DFT results

rhombohedral Ta2VFe3 (space group #166) | r2SCAN meta-GGA (remark: doubtful) | heat of formation -0.11 eV atom⁻¹
tetragonal MgCdZn2S4 (space group #121) | SCAN+rVV10 (remark: doubtful: it includes the strain energy of another functional's geometry) | heat of formation -1.09 eV atom⁻¹
orthorhombic LuZr4In (space group #65) | PET-MAD-S 1.6 (machine-learned potential) | heat of formation -0.18 eV atom⁻¹
TbCrPb (space group Pnma) | DFT (PBE) | heat of formation -0.05 eV atom⁻¹
rhombohedral Ga7As6Sb (space group #160) | SevenNet-0 (machine-learned potential) | heat of formation -0.31 eV atom⁻¹
trigonal Pt2Co3 (space group #164) | SevenNet-0 (machine-learned potential) | heat of formation 0.31 eV atom⁻¹
WCu (space group Pmma) | r2SCAN meta-GGA | heat of formation 0.38 eV atom⁻¹
In2Ga4P3Sb3 (space group P3m1) | HSE06 hybrid DFT (remark: doubtful: it includes the strain energy of another functional's geometry) | heat of formation -0.25 eV atom⁻¹